Computed values

## H-transfer step from adsorbed CH3C(O)CC(CH2)O to the Mo(110) surface, CH3C(O)CC(CH2)O* → CH3C(O)CC(CH)O* + H*
RPBE//rev-vdW-DF2 results
remark: not checked against measurements
reaction energy (each species adsorbed separately): 0.00 eV

## elementary step Ru(CH2CHCHCH)* + * → Ru* + CH2CHCHCH* on Ru(10-15)
RPBE//rev-vdW-DF2 results
remark: this method puts whole depositions too far uphill
reaction energy (each species adsorbed separately): 0.69 eV

## reaction Ni(Cp)* → Ni* + (Cp)* on Al/Ni-terminated NiAl(110) precovered with 12.8 Al per nm², slab cell with a surface area of 0.94 nm²
rev-vdW-DF2 results
remark: this method puts whole depositions too far uphill; the surface itself rearranges
reaction energy (each species adsorbed separately): -0.15 eV

## the reaction IrH* → Ir* + H* on Ir(111)
optB88-vdW//rev-vdW-DF2 results
remark: this method puts whole depositions too far uphill
reaction energy (each species adsorbed separately): 0.06 eV